[r2SCAN] lanthanum tantalate (No. 15): formation enthalpy = -3.52 eV atom⁻¹